Computed values

Formula & Space group & Case & Functional & Remark & Result \\
\hline
zinc-blende AlAs & F-43m & Zn on Al's site, charge -1, no free-carrier scattering & PBEsol (partly with r²SCAN force constants) + T-matrix and Boltzmann transport & the same calculation in r2SCAN missed its lab check on dopants that give free carriers; the defect's scattering is probably a little low & κ_L at room temperature with 1 × 10¹⁷ defects/cm³ 70.5 W m⁻¹ K⁻¹; phonon heat conductivity for 1 × 10¹⁸ defects per cubic centimetre at room temperature 69.8 W m⁻¹ K⁻¹; lattice thermal conductivity at room temperature for a defect concentration of 1 × 10¹⁹ cm⁻³ 64.0 W m⁻¹ K⁻¹; lattice thermal conductivity at room temperature for a defect concentration of 1 × 10²⁰ cm⁻³ 42.4 W m⁻¹ K⁻¹; 300 K lattice thermal conductivity at a defect density of 1E21 cm-3 18.8 W m⁻¹ K⁻¹ \\
cubic diamond (carbon) & - & substitutional F, zero net charge, N↑ − N↓ = 1 & PBEsol (partly with r²SCAN force constants) + T-matrix and Boltzmann transport & the same calculation in r2SCAN missed its lab check; leaves out scattering by the defect's spin or reorientation; from a small supercell, whose images affect the defect strongly & κ_L at room temperature with 1 × 10¹⁷ defects/cm³ 2300 W m⁻¹ K⁻¹; phonon heat conductivity for 1 × 10¹⁸ defects per cubic centimetre at room temperature 2170 W m⁻¹ K⁻¹; lattice thermal conductivity at room temperature for a defect concentration of 1 × 10¹⁹ cm⁻³ 1520 W m⁻¹ K⁻¹; lattice thermal conductivity at room temperature for a defect concentration of 1 × 10²⁰ cm⁻³ 623 W m⁻¹ K⁻¹; 300 K lattice thermal conductivity at a defect density of 1E21 cm-3 218 W m⁻¹ K⁻¹ \\
4H-silicon carbide & - & W interstitial, 4H stacking, 1 × 10²⁰ uncharged defects per cubic centimetre & r²SCAN + T-matrix and Boltzmann transport & this method missed its lab check & κ_L (⊥ c, 300 K) 102 W m⁻¹ K⁻¹; κ_ph(300 K) along c 97.6 W m⁻¹ K⁻¹ \\
boron nitride & F-43m & B-site Ta, neutral defect with 2 unpaired electrons, concentration 1 × 10²⁰ cm⁻³ & r²SCAN + T-matrix and Boltzmann transport & this method missed its lab check; leaves out scattering by the defect's spin or reorientation & lattice thermal conductivity κ_L at room temperature in the mass-only approximation for defect scattering 318 W m⁻¹ K⁻¹; κ_L (300 K, defect IFC perturbation only) 308 W m⁻¹ K⁻¹ \\